Computed values

| crystal | symmetry | system | functional | result |
|---|---|---|---|---|
| Bi2S2Se | - | sheet | r²SCAN | unit cell dimension a 4.078 Å; out-of-plane distance between the outermost atoms 6.761 Å |
| orthorhombic ordered Mg0.5Zn0.5Te | Pna2_1 | (010) slab, t_film = 4.4 Å | PBEsol+D3(BJ) | ionization energy 5.8 eV |